{"formula": "reaction Cu(hfac)(vtms)(g) + Al(CH3)3(g) → Cu(s) + Al(hfac)(CH3)2(g) + vtms(g) + CH3(g)", "case": "hfac: hexafluoroacetylacetonate, vtms: vinyltrimethylsilane, SiC5H12", "xc": "rev-vdW-DF2", "remark": "this method missed its lab check, putting depositions too far uphill", "ΔE_elec of reaction [eV]": -0.17, "ΔG at 200 °C with each gas at 1 bar [eV]": -0.96, "ΔG at 300 °C with each gas at 1 bar [eV]": -1.10, "ΔG at 400 °C with each gas at 1 bar [eV]": -1.25}
{"formula": "monoclinic HfO2", "case": "Rh interstitial, charge +2, spin 1/2, about Ci symmetry, nucleus: Hf with 7 O at 2.02 to 2.29 Å, 4.72 Å from the atom with the most spin, mean of 2 alike", "xc": "r²SCAN on HSE06 geometries", "atomic spin population (Voronoi partitioning) [electrons]": 0.006}